Nb5Ru6Al (Immm) | r2SCAN | electrons per atom (filled shells, Nb 4d): 4.0 | band centre from the Fermi level (filled shells, Nb 4d): -3.32 eV | electrons per atom (filled shells, Ru 4d): 7.3 | band centre from the Fermi level (filled shells, Ru 4d): -3.27 eV | electrons per atom (filled shells, Al 3p): 2.2 | band centre from the Fermi level (filled shells, Al 3p): -3.97 eV
NiGeP (#14) | r2SCAN | electrons per atom (filled shells, P 3p): 3.6 | band centre from the Fermi level (filled shells, P 3p): -4.19 eV
MgSnP (#12) | r2SCAN+rVV10 | electrons per atom (filled shells, Sn 5s): 1.3 | band centre from the Fermi level (filled shells, Sn 5s): -8.46 eV | electrons per atom (filled shells, Sn 5p): 2.6 | electrons per atom (filled shells, P 3p): 4.6 | band centre from the Fermi level (filled shells, P 3p): -2.99 eV
C8H8N2O4S2 (#2) | r2SCAN+rVV10 | electrons per atom (filled shells, N 2p): 3.9 | band centre from the valence band top (filled shells, N 2p): -3.29 eV | electrons per atom (filled shells, S 3p): 1.7 | band centre from the valence band top (filled shells, S 3p): -7.02 eV